GLLB-SC run on Cd4P6ICl (space group C2) finished: hole effective mass mh* harmonically averaged over directions = 0.550 m_e
LDA+U run on MgZn2O3 (space group Cmc21), +4.5% shear strain between [010] and [100] finished: hole effective mass mh* harmonically averaged over directions = 0.899 m_e
DFT-LDA run on In4Te2SeS (space group Pm) finished: hole effective mass mh* harmonically averaged over directions = 0.963 m_e
r2SCAN+D4 run on InGa3Te2Se2 (space group No. 156) finished: hole effective mass mh* harmonically averaged over directions = 0.209 m_e
DFT (PBEsol) run on ZrSi3C4 (space group No. 156) finished: hole effective mass mh* harmonically averaged over directions = 2.048 m_e
vdW-DF-cx run on HfZrSnO6 (space group No. 156) finished: hole effective mass mh* harmonically averaged over directions = 0.970 m_e
DFT (PBE) run on LuGa2AlSe6 (space group No. 146) (remark: doubtful: the gap is so narrow that the bands may be inverted) finished: hole effective mass mh* harmonically averaged over directions = 0.906 m_e
WC run on Y2GeSiO7 (space group Cm), -1% uniaxial strain along [001] finished: hole effective mass mh* harmonically averaged over directions = 2.665 m_e
DFT (PBEsol) run on LiCuS (space group F-43m) finished: hole effective mass mh* harmonically averaged over directions = 0.441 m_e, G_VRH = 45.24 GPa, Young's modulus E in the Hill approximation = 113.6 GPa, elastic stiffness constant C11 = 127.0 GPa, elastic stiffness constant C12 = 52.42 GPa
PBE+D3(BJ) run on Hf3SnS8 (space group No. 164), under biaxial strain of +3% in the (0001) plane finished: hole effective mass mh* harmonically averaged over directions = 0.674 m_e, avg. in-plane stress (+ = tension) = 4.459 GPa
DFT (PBE) run on Ge2SeTe (space group R-3m) (remark: doubtful: the gap is so narrow that the bands may be inverted) finished: hole effective mass mh* harmonically averaged over directions = 0.040 m_e
r2SCAN meta-GGA run on YIn2AlO6 (space group No. 146), uniaxial [0001] strain of +0.8% (remark: doubtful) finished: hole effective mass mh* harmonically averaged over directions = 2.609 m_e
DFT (PBEsol) run on In2GaAl2P5 (space group No. 8), under biaxial strain of +0.75% in the (100) plane finished: hole effective mass mh* harmonically averaged over directions = 0.250 m_e, strain energy = 1.122 meV per atom, avg. in-plane stress (+ = tension) = 1.111 GPa
optB88-vdW run on SnGeC2 (space group No. 8), under biaxial strain of +0.5% in the (001) plane finished: hole effective mass mh* harmonically averaged over directions = 0.368 m_e
LAK run on SrPbF4 (space group P4/nmm) finished: hole effective mass mh* harmonically averaged over directions = 2.727 m_e
r2SCAN+rVV10 run on KBiHf2O6 (space group No. 25) (remark: doubtful) finished: hole effective mass mh* harmonically averaged over directions = 1.721 m_e
DFT (PBEsol) run on hafnium silicate (HfSiO4) (space group No. 69) (remark: doubtful) finished: hole effective mass mh* harmonically averaged over directions = 1.773 m_e
PW91 run on TaSbO5 (space group No. 38) finished: hole effective mass mh* harmonically averaged over directions = 2.001 m_e
DFT (PBE) run on Mg4ZrN4 (space group No. 215), under biaxial strain of +1% in the (001) plane finished: hole effective mass mh* harmonically averaged over directions = 1.253 m_e, strain energy = 2.007 meV per atom, avg. in-plane stress (+ = tension) = 2.468 GPa
rVV10 run on InScAl2N4 (space group No. 156), under biaxial strain of -1% in the (10-10) plane finished: hole effective mass mh* harmonically averaged over directions = 0.824 m_e, strain energy = 2.293 meV per atom, avg. in-plane stress (+ = tension) = -2.830 GPa
PBE+D3(BJ) run on Mo3WSe8 (space group Imm2), +3.6% biaxial strain in the (010) plane, other dimensions held finished: hole effective mass mh* harmonically averaged over directions = 0.782 m_e, strain energy = 33.29 meV per atom, avg. in-plane stress (+ = tension) = 7.119 GPa
DFT (PBEsol) run on molybdenum disulfide (MoS2), two-dimensional structure (remark: doubtful) finished: hole effective mass mh* harmonically averaged over directions = 3.079 m_e
rev-vdW-DF2 run on PbGe3Se4 (space group No. 6), under biaxial strain of +3% in the (001) plane, other dimensions fixed finished: hole effective mass mh* harmonically averaged over directions = 0.873 m_e, strain energy = 10.92 meV per atom, avg. in-plane stress (+ = tension) = 2.252 GPa
WC run on In2SeS (space group R3m) finished: hole effective mass mh* harmonically averaged over directions = 0.135 m_e
SCAN run on GeSn5N8 (space group No. 216) (remark: doubtful) finished: hole effective mass mh* harmonically averaged over directions = 0.751 m_e
DFT-LDA run on HfPtS4 (space group P2/m), -1.6% uniaxial strain along [001] finished: hole effective mass mh* harmonically averaged over directions = 0.515 m_e
DFT-LDA run on MgScGaSnN4 (space group No. 6) finished: hole effective mass mh* harmonically averaged over directions = 0.716 m_e
DFT (PBEsol) run on OsSbS (space group No. 14), uniaxial [100] strain of +4.5% (remark: doubtful) finished: hole effective mass mh* harmonically averaged over directions = 0.579 m_e, strain energy = 26.79 meV per atom
rev-vdW-DF2 run on PbSb2O6 (space group P-31m), +0.8% biaxial strain in the (10-10) plane finished: hole effective mass mh* harmonically averaged over directions = 0.705 m_e, strain energy = 0.873 meV per atom, avg. in-plane stress (+ = tension) = 1.134 GPa
r2SCAN meta-GGA run on GeSi3O8 (space group No. 5), under biaxial strain of +1.2% in the (001) plane finished: hole effective mass mh* harmonically averaged over directions = 2.369 m_e
DFT-LDA run on CaZn3O4 (space group No. 12) (remark: doubtful) finished: hole effective mass mh* harmonically averaged over directions = 0.841 m_e
DFT (PBEsol) run on Zn2SSe (space group No. 156), under biaxial strain of +1.6% in the (0001) plane finished: hole effective mass mh* harmonically averaged over directions = 0.330 m_e, strain energy = 4.253 meV per atom, avg. in-plane stress (+ = tension) = 2.159 GPa